crystal & system & theory & remark & mean energy of the minority-spin Nb d level in the conduction band (above the valence band edge) [eV] & bottom of the minority-spin Nb d level in the conduction band (above the valence band edge) [eV] & top of the minority-spin Nb d level in the conduction band (above the valence band edge) [eV] & filling of the minority-spin Nb d level in the conduction band [%] & share on Nb of the minority-spin Nb d level in the conduction band [%] \\
\hline
HfS2 (P-3m1) with Nb on 2.08% of the Hf sites (3.1×10²⁰ cm⁻³) & bulk layered crystal, periodic array of neutral dopants, at the undoped r2SCAN+rVV10 lattice, site symmetry 2/m, no spin-orbit coupling & TASK on r2SCAN+rVV10 geometries & not checked against measurements; another form is close in energy, and other methods may prefer it & 1.98 & 1.81 & 2.06 & 0.0 & 43 \\
HfS2 (P-3m1) with Nb on 11.1% of the Hf sites (1.7×10²¹ cm⁻³) & bulk layered crystal, periodic array of neutral dopants, at the undoped r2SCAN+rVV10 lattice, no spin-orbit coupling & r2SCAN on r2SCAN+rVV10 geometries & not checked against measurements; its carriers are neither clearly free nor bound & 1.67 & 1.26 & 2.57 & 0.0 & 43 \\